According to Boltzmann equation in PET-OMat, on a structure that the potential relaxed and DFT didn't, tetragonal Ge₂VO₆ in P4₂/mnm (temperature: 300) has a mean lattice thermal conductivity at 300 K by the Boltzmann equation in a learned potential of 21.43 W/(m K), a lattice thermal conductivity in its best direction at 300 K by the Boltzmann equation in a learned potential of 24.35 W/(m K), a lattice thermal conductivity in its worst direction at 300 K by the Boltzmann equation in a learned potential of 19.98 W/(m K), a ratio of the best direction's lattice thermal conductivity to the worst's at 300 K by the Boltzmann equation in a learned potential of 1.22, a mean lattice thermal conductivity with one isotope of each element at 300 K by the Boltzmann equation in a learned potential of 22.07 W/(m K) and a mean width of the phonons, as a share of their frequency, at 300 K by the Boltzmann equation in a learned potential of 1.27 %.

According to Boltzmann equation in PET-OMat, on a structure that the potential relaxed and DFT didn't, rhombohedral FeMgO₂ in R3̄m (temperature: 300, grain: 20) has a mean lattice thermal conductivity at 300 K by the Boltzmann equation in a learned potential of 7.43 W/(m K), a lattice thermal conductivity in its best direction at 300 K by the Boltzmann equation in a learned potential of 8.27 W/(m K), a lattice thermal conductivity in its worst direction at 300 K by the Boltzmann equation in a learned potential of 5.74 W/(m K), a ratio of the best direction's lattice thermal conductivity to the worst's at 300 K by the Boltzmann equation in a learned potential of 1.44, a mean lattice thermal conductivity with one isotope of each element at 300 K by the Boltzmann equation in a learned potential of 7.50 W/(m K) and a mean width of the phonons, as a share of their frequency, at 300 K by the Boltzmann equation in a learned potential of 4.16 %.

According to Boltzmann equation in PET-MAD, on a structure that the potential relaxed and DFT didn't, tetragonal Be₃GeP₂S₂ in P4̄m2 (temperature: 300) has a mean lattice thermal conductivity at 300 K by the Boltzmann equation in a learned potential of 56.60 W/(m K), a lattice thermal conductivity in its best direction at 300 K by the Boltzmann equation in a learned potential of 70.75 W/(m K), a lattice thermal conductivity in its worst direction at 300 K by the Boltzmann equation in a learned potential of 28.30 W/(m K), a ratio of the best direction's lattice thermal conductivity to the worst's at 300 K by the Boltzmann equation in a learned potential of 2.50, a mean lattice thermal conductivity with one isotope of each element at 300 K by the Boltzmann equation in a learned potential of 63.49 W/(m K) and a mean width of the phonons, as a share of their frequency, at 300 K by the Boltzmann equation in a learned potential of 0.33 %.

According to Boltzmann equation in PET-MAD, on a structure that the potential relaxed and DFT didn't, rhombohedral Sc₂O₃ in R3̄c (temperature: 300) has a mean lattice thermal conductivity at 300 K by the Boltzmann equation in a learned potential of 15.41 W/(m K), a lattice thermal conductivity in its best direction at 300 K by the Boltzmann equation in a learned potential of 16.60 W/(m K), a lattice thermal conductivity in its worst direction at 300 K by the Boltzmann equation in a learned potential of 14.82 W/(m K), a ratio of the best direction's lattice thermal conductivity to the worst's at 300 K by the Boltzmann equation in a learned potential of 1.12, a mean lattice thermal conductivity with one isotope of each element at 300 K by the Boltzmann equation in a learned potential of 15.42 W/(m K) and a mean width of the phonons, as a share of their frequency, at 300 K by the Boltzmann equation in a learned potential of 1.40 %. Experimentally, Sc2O3 (Ia-3) has a thermal conductivity of 18 W/(m K) (single crystal, undoped).